First-principles data

Compound  Symmetry  Case  Theory  VBM depth below vacuum [eV]
C1 Ge1 Si2  P3m1, #156  (11-20) facet, 3.4 Å film  DFT (PBE)  4.7